{"compound": "removal of one chlorine atom from an isolated WCl(NH₂) molecule to leave W(NH₂)", "method": "CCSD(T)//ωB97X-D3(BJ)", "remark": "not checked against measurements; a ground state's spin is unsure", "bond dissociation energy at 0 K [eV]": 4.52}
{"compound": "gas-phase dissociation Ir(acac)(C4H6) → Ir(C4H6) + acac", "system": "acac: acetylacetonato, ligand: butadiene", "method": "ωB97M-V//ωB97X-D3(BJ)", "remark": "not checked against measurements", "bond dissociation energy at 0 K [eV]": 5.19}
{"compound": "removal of one bromine atom from an isolated TaBr₄ molecule to leave TaBr₃", "method": "r2SCAN-D4//ωB97X-D3(BJ)", "remark": "not checked against measurements; a ground state's spin is unsure", "bond dissociation energy at 0 K [eV]": 3.92}
{"compound": "gas-phase dissociation GeMe2Br → GeMe2 + Br", "method": "ωB97M-V//ωB97X-D3(BJ)", "remark": "not checked against measurements; a structure keeps a stray imaginary mode", "bond dissociation energy at 0 K [eV]": 2.45}
{"compound": "gas-phase dissociation AlMe(OH)2 → AlMe(OH) + OH", "method": "r2SCAN-D4//ωB97X-D3(BJ)", "remark": "not checked against measurements", "bond dissociation energy at 0 K [eV]": 5.33}
{"compound": "gas-phase dissociation Si(vinyl)F2 → SiF2 + C2H3", "method": "ωB97M-V//ωB97X-D3(BJ)", "remark": "not checked against measurements", "bond dissociation energy at 0 K [eV]": 1.92}
{"compound": "gas-phase dissociation AlBr3(thf) → AlBr2(thf) + Br", "system": "thf: tetrahydrofuran", "method": "ωB97M-V//ωB97X-D3(BJ)", "remark": "not checked against measurements", "bond dissociation energy at 0 K [eV]": 4.62}
{"compound": "removal of one iodine atom from an isolated SiF₂BrI molecule to leave SiF₂Br", "method": "ωB97M-V//ωB97X-D3(BJ)", "remark": "not checked against measurements", "bond dissociation energy at 0 K [eV]": 3.23}
{"compound": "gas-phase dissociation Si(OMe)2(OiPr) → Si(OMe)2 + OiPr", "method": "PBE0-D3(BJ)//ωB97X-D3(BJ)", "remark": "not checked against measurements", "bond dissociation energy at 0 K [eV]": 2.86}
{"compound": "gas-phase dissociation ZnH(NMe2) → Zn(NMe2) + H", "method": "B2GP-PLYP-D3(BJ)//ωB97X-D3(BJ)", "remark": "not checked against measurements", "bond dissociation energy at 0 K [eV]": 3.39}
{"compound": "gas-phase dissociation Se(NHMe)2 → Se(NHMe) + NHMe", "method": "r2SCAN-D4//ωB97X-D3(BJ)", "remark": "not checked against measurements", "bond dissociation energy at 0 K [eV]": 1.88}
{"compound": "the gas-phase dissociation ReO3Cl → ReO2Cl + O", "method": "ωB97M-V//ωB97X-D3(BJ)", "remark": "not checked against measurements", "bond dissociation energy at 0 K [eV]": 5.67}
{"compound": "removal of one chlorine atom from an isolated SnHCl₃ molecule to leave SnHCl₂", "method": "CCSD(T)//ωB97X-D3(BJ)", "remark": "not checked against measurements", "bond dissociation energy at 0 K [eV]": 3.76}
{"compound": "gas-phase dissociation Hf(OiPr)3 → Hf(OiPr)2 + OiPr", "method": "B2GP-PLYP-D3(BJ)//ωB97X-D3(BJ)", "remark": "not checked against measurements", "bond dissociation energy at 0 K [eV]": 5.00}
{"compound": "gas-phase dissociation SiMe3(NMe2) → SiMe2(NMe2) + CH3", "method": "PBE0-D3(BJ)//ωB97X-D3(BJ)", "remark": "not checked against measurements", "bond dissociation energy at 0 K [eV]": 3.70}
{"compound": "dissociation of gaseous ZrCl₂(NH₂)₂ into ZrCl₂(NH₂) and NH₂", "method": "ωB97M-V//ωB97X-D3(BJ)", "remark": "not checked against measurements", "bond dissociation energy at 0 K [eV]": 4.22}
{"compound": "dissociation of gaseous La(CF₃)₂ into La(CF₃) and CF₃", "method": "r2SCAN-D4//ωB97X-D3(BJ)", "remark": "not checked against measurements; the neutral has a lower form", "bond dissociation energy at 0 K [eV]": 3.22}
{"compound": "gas-phase dissociation SiF2(NMe2) → SiF(NMe2) + F", "method": "CCSD(T)//ωB97X-D3(BJ)", "remark": "not checked against measurements", "bond dissociation energy at 0 K [eV]": 4.46}
{"compound": "the gas-phase dissociation Mo(cod)(CO) → Mo(CO) + cod", "system": "cod: 1,5-cyclooctadiene", "method": "PBE0-D3(BJ)//ωB97X-D3(BJ)", "remark": "not checked against measurements", "bond dissociation energy at 0 K [eV]": 2.79}
{"compound": "gas-phase dissociation BF3(OMe2) → BF2(OMe2) + F", "method": "PBE0-D3(BJ)//ωB97X-D3(BJ)", "remark": "not checked against measurements", "bond dissociation energy at 0 K [eV]": 7.19}
{"compound": "the gas-phase dissociation SiMe(OMe) → SiMe + OCH3", "method": "PBE0-D3(BJ)//ωB97X-D3(BJ)", "remark": "not checked against measurements", "bond dissociation energy at 0 K [eV]": 4.47}
{"compound": "fragmentation of LuO into lutetium and oxygen atoms in the vapor phase", "method": "PBE0-D3(BJ)//ωB97X-D3(BJ)", "remark": "not checked against measurements; includes a large, rough spin-orbit shift; an atom's spin-orbit lowering may be too small", "bond dissociation energy at 0 K [eV]": 6.71}
{"compound": "removal of one hydrogen atom from an isolated CHFCl₂ molecule to leave CFCl₂", "method": "PBE0-D3(BJ)//ωB97X-D3(BJ)", "remark": "not checked against measurements", "bond dissociation energy at 0 K [eV]": 3.93}
{"compound": "gas-phase dissociation Zr(NMe2)2(OH) → Zr(NMe2)2 + OH", "method": "r2SCAN-D4//ωB97X-D3(BJ)", "remark": "not checked against measurements; a ground state's spin is unsure", "bond dissociation energy at 0 K [eV]": 5.51}